With optB86b-vdW on r2SCAN geometries, we obtain for Cu incorporated on the Si sublattice (Cu_Si) in Si2 W1 (space group I4/mmm, #139) (Δμ_i ≤ 0 and vacancy E_f ≥ 0 as the only bounds on the rich limits, no limits from other compounds) (remark: not checked against measurements; may not be converged with the cell's size) a dissolution energy of Cu from bulk Cu (W-rich) of 0.57 eV and a dissolution energy of Cu from bulk Cu (Si-rich) of 1.03 eV.

With ωB97X-D3(BJ), we obtain for the MoOCl₃···CH₃OH reactant complex on the gas-phase addition pathway to Mo(CH₃O)(OH)Cl₃ (multiplicity: doublet) a relative entropy at 298 K and 1 bar (vs. separated reactants) of -170.0 J/(mol K), a net Hirshfeld charge on the first reactant moiety of -0.23 e and an integrated spin density on the atoms of reactant 1 of 0.98.

Calculations on an O vacancy near the interface of an amorphous HfO₂ layer on a WSe₂ monolayer (in a-HfO₂, 3.5 Å from interface 2, site bonded to 4 Hf, E_F at the monolayer WSe₂ VBM, referenced to molecular O₂) with HSE06+D3(BJ) (remark: one site in one model; a lower structure may be missing; not checked against measurements) yield an E^f (q = +2) of 2.06 eV.

Calculations on a Cl atom (in BCl2; bonded to B; Cl-B 1.84 Å) of reacted BCl3 (split into BCl2 (on O) and Cl (on Al)) on amorphous Al₂O₃ with 7.2 F atoms/nm² (surface coverage 0.90 nm⁻²) with HSE06 ΔSCF on r2SCAN+rVV10 geometries (remark: not checked against measurements; one small patch, and a learned potential made the glass; the surface is metastable, as it has a lower form; other products may be lower) yield a Cl 2p3/2 XPS chemical shift referenced to the Cl atom bonded to B in the free BCl₃ molecule of -0.85 eV.

Calculations on cyclo[C(CH2CH3)CH2CH2CH2CH] adsorbed on Si-terminated CoSi2(111) with rev-vdW-DF2 yield a maximum C-C bond length within the adsorbate of 1.54 angstrom.

Calculations on Mo(OH)Cl4 adsorbed on Si-terminated tetragonal MoSi2(112) with r2SCAN+rVV10//rev-vdW-DF2 (remark: the same calculation in rev-vdW-DF2 missed its lab check) yield an E_f (vs. Mo(s), HCl(g), H₂O(g), H₂(g)) of -4.67 eV.

Calculations on the sublimation 1/2 Ag2(thd)2(PEt3)2(s) → AgC17H34O2P(g) (2 formula units per primitive cell of the P1̄ molecular crystal) with r2SCAN+rVV10//rev-vdW-DF2 (remark: the same calculation in rev-vdW-DF2 missed its lab check on differences between like compounds) yield an energy of sublimation in the static-lattice approximation of 155.8 kJ mol⁻¹ and an estimated sublimation enthalpy ΔH_sub at 298 K (static ΔE_sub − 2RT) of 150.9 kJ mol⁻¹.

Calculations on Si(ads) on Al₃Sc(111), Al/Sc-terminated with RPBE//rev-vdW-DF2 (remark: the same calculation in rev-vdW-DF2 missed its lab check) yield a formation energy referenced to gas-phase SiH₄ and H₂ of -0.19 eV.

With r2SCAN+rVV10, we obtain for (Ga, F) co-substituted perovskite SrTiO₃ (1 Ga on Ti sites and 1 F on O sites per 4 formula units) (most stable configuration found, stress-free, Pm symmetry) (remark: not checked against measurements) a mean distance between strontium and its coordinating neighbours of 2.731 angstrom, a shortest Sr–X bond (X = any bonded atom) of 2.592 angstrom, an ECoN(Sr) of 11.3, a maximum atomic displacement of Sr relative to its ideal position of 0.07 angstrom, a mean distance between titanium and its coordinating neighbours of 1.939 angstrom and a shortest Ti–X bond (X = any bonded atom) of 1.806 angstrom.

With PBEsol ΔSCF on r2SCAN+rVV10 geometries, we obtain for a surface O atom (bonded to 3 Mo, and to Si of the adsorbate; 0.3 Å above the adsorbate-free surface's top heavy atom) beside reacted SiHMe3 (split into C3H9Si (on O) and H (on Mo)) on Mo(110) surface with a 1/2 ML (2×1) oxygen overlayer in threefold sites (surface coverage 0.89 nm⁻²) (remark: its lab check passed, but had no case like this; other products may be lower) an O 1s BE (vs. E_F, one-point calibration to experiment) of 531.57 eV.

With DFT (PBEsol), we obtain for Cl replacing Si at the coincidence heterointerface of CoSi(001) in the B20 structure and the N-terminated (111) face of TiN (1 solute per 1.15 nm², 6:15 surface unit cell match, twist angle 0°, TiN strain 1.5% and -2.4%) (remark: not checked against measurements; an idealized interface, with no sites tried inside the TiN; the interface was relaxed in a higher electronic state) a solute binding energy at the most stable site relative to a substitutional site in bulk CoSi, negative if bound of -1.35 eV.

With ωB97M-V without VV10//ωB97X-D3(BJ), we obtain for gaseous LaHCl2 (name: dichlorohydridolanthanum) (remark: not checked against measurements) an isotropic static electronic polarizability of 11.6 Å^3.

With DFT (PBEsol), we obtain for N1 Ta1 (space group Fm3̄m, #225) (pure shear stress on the (110) plane in the [11̄0] direction) (remark: in r2SCAN the structure is unstable, or nearly so, even before it's strained) a τ_true at shear strain γ = 1.4% of 4.61 GPa, a τ_true at shear strain γ = 3.5% of 10.7 GPa, a τ_true at shear strain γ = 7% of 18.0 GPa, a τ_true at shear strain γ = 10.5% of 22.5 GPa, a τ_true at shear strain γ = 14% of 24.3 GPa and a τ_true at shear strain γ = 16% of 24.5 GPa.

With HSE06 on r2SCAN geometries, we obtain for a Zn atom (bonded to 4 O; 2.32 Å from the defect) at an O vacancy holding one H (charge -1; as H on metal; the missing O was bonded to 2 In and 2 Zn; nearest metals Zn at 1.9 Å, In at 1.9 Å, Zn at 2.3 Å, In at 2.6 Å and Zn at 3.7 Å) in amorphous oxide with a metal composition of In:Ga:Zn = 2:1:3 (remark: such values missed their lab check; a learned potential made the glass; it may ionize in a larger cell; metals trap two of the electrons, and in HSE06 such forms are almost never as stable as charge +1) a nuclear quadrupole coupling constant C_Q of ⁶⁷Zn of -14.4 MHz.

Calculations on the reaction Cl* + H* → HCl(g) (recombinative desorption) at an adatom and the nearest rest atom (Ge-Cl and Ge-H) on otherwise clean adatom-terminated Si(111)(2×2) (surface supercell of 1.54 nm²) with rev-vdW-DF2//r2SCAN+rVV10 (remark: not checked against measurements) yield an E_rxn to fully separated products of 1.37 eV, a reaction energy to the adsorbed products, before desorption of 1.63 eV and a desorption energy of the gas-phase product of -0.26 eV.

With r2SCAN meta-GGA, we obtain for an In atom (bonded to 5 O; 3.05 Å from the defect) at an O vacancy holding two H (charge +2; as one H on metal and a hydroxyl; the missing O was bonded to 3 In; nearest metals In at 2.1 Å, In at 2.5 Å, Zn at 2.8 Å, In at 2.9 Å and Zn at 3.4 Å) in amorphous In-Ga-Zn oxide (In:Ga:Zn = 4:2:3) (remark: not checked against measurements; a learned potential made the glass; without the cell's charged background, about 0.2 eV higher per unit of positive charge; with the core hole its sign may differ) an initial-state contribution to the In 1s binding energy shift from the average over In atoms in the defect-free film of 0.17 eV and a change in the atom's initial-state In 1s binding energy on introducing the defect of -0.05 eV.

Calculations on a surface Al atom (bonded to 6 Ni and 2 Al, and to O of the adsorbate; 0.2 Å above the adsorbate-free surface's top heavy atom) beside intact adsorbed hexafluoroacetylacetone (enol) on bare NiAl (110) substrate (surface coverage 1.08 nm⁻²) with r2SCAN ΔSCF on r2SCAN+rVV10 geometries (remark: its lab check passed, but had no case like this; its calibration, in a metal, may not carry over) yield an Al 2p3/2 BE (vs. E_F, one-point calibration to experiment) of 72.87 eV.

Calculations on the Si-N hydrolysis reaction, assisted by H₂PO₄⁻, in aqueous etching of silicon nitride (modeled as a Si(NHSiH₃)₂F-NHSiH₃ cluster) (3 extra explicit H2O, [etchant] = 1 M, associative pathway) with ωB97M-V/C-PCM//B3LYP-D4 (remark: this method missed its lab check) yield a relative Gibbs energy of intermediate 3 (adduct, 25 °C, separated reactants = 0) of 12.1 kJ mol⁻¹, a ΔG(INT4) vs. separated reactants (adduct, 25 °C) of 14.9 kJ mol⁻¹, a ΔG(TS4) vs. separated reactants (Si–N cleavage, 25 °C) of 17.4 kJ mol⁻¹ and a Gibbs energy ΔG of the post-reactive complex relative to the reactants at infinite separation (25 °C) of 13.5 kJ mol⁻¹.

Calculations on a polar Pca2_1 Hf₀.₅Zr₀.₅O₂(001) slab between the (110) faces of two tungsten electrodes shorted together (8 cation layers thick, ordered alloy under -2% biaxial strain, bcc W strained to match the film, abrupt interfaces, single domain, polarization relative to cubic fluorite) with TASK on r2SCAN+rVV10 geometries (remark: not checked against measurements) yield an electric field in the film perpendicular to the interfaces (positive in the polarisation direction) of 1.5 MV/cm.

Calculations on the reaction Si-H* + SiH3(NSi2H6) → Si-NSi2H6* + SiH4 (ligand's swap with surface hydrogen) on Si(100)-2×1 slab with the dangling bond of every dimer atom saturated by one H (simulation cell of area 1.18 nm²) with r2SCAN+rVV10 (remark: its k-points omit Γ, so the gap may be too wide) yield an E_HOMO (slab, vs. vacuum, before reaction) of -5.25 eV, a lowest unoccupied energy level of the starting slab with respect to vacuum of -3.56 eV, a top of the slab's occupied states referenced to vacuum after the step once any gaseous product has left of -5.16 eV and a vacuum-referenced LUMO level of the slab after the step and desorption of any gaseous product of -3.52 eV.

Calculations on Sc-doped anatase TiO₂ with 2 Sc substituting for Ti and 1 oxygen vacancy per 8 formula units (most stable of the configurations tested, unstressed, P1 space group, axes in the ideal anatase setting with a ≤ b) with DFT (PBEsol) (remark: the same calculation in r2SCAN+rVV10 missed its lab check; the anatase cell is probably only metastable; the anatase cell is partly reconstructed) yield a soft phonon frequency for polarization along a of 382 cm^-1, a frequency of the soft mode polarized along b of 142 cm^-1, a soft-mode frequency (E ∥ c) of 320 cm^-1, a soft-mode fraction of the ionic dielectric constant along a of 0.17, a fraction of the b-axis ionic permittivity due to the soft mode of 0.12 and a fraction of the c-axis ionic permittivity due to the soft mode of 0.11.

Calculations on the gas-phase ion-pair formation e⁻ + MoF5(NCO) → MoF5⁺ + NCO⁻ + e⁻ with r2SCAN-D4//ωB97X-D3(BJ) (remark: not checked against measurements) yield a 0 K thermochemical limit for the reaction of 9.16 eV.

Calculations on thermal ALD of Rh on Rh(211) from Rh(CH2CHCH2)(CO)2, then O3, then H2 (doses: 10 Pa for 2 s then 100 Pa for 10 s then 100 Pa for 10 s, with 5 s purges) with a mean-field microkinetic model on optB88-vdW//rev-vdW-DF2 (worse than guessing on published processes) (remark: this model missed its lab check; every site acts as a step edge in the model; the precursor already loosens a ligand as it lands; the model has no sink for the precursor's carbon, so any that stays limits growth; unlimited, CVD-like growth from an endless supply of gas, with solid C favoured) yield a net areal density of Rh atoms added per cycle at 400 °C of 33 atoms/nm².

Calculations on gaseous Si(NH3) (name: amminesilicon) with binary-encounter-Bethe (BEB) theory on Hartree-Fock orbitals with an ωB97M-V threshold (remark: not checked against measurements) yield a total ionisation cross section σ_ion for 50 eV electrons of 8.66 Å², a total ionisation cross section σ_ion for 70 eV electrons of 8.30 Å², a total ionisation cross section σ_ion for 100 eV electrons of 7.48 Å², a total ionisation cross section σ_ion for 200 eV electrons of 5.39 Å², a total ionisation cross section σ_ion for 500 eV electrons of 2.96 Å² and a total ionisation cross section σ_ion for 1000 eV electrons of 1.75 Å².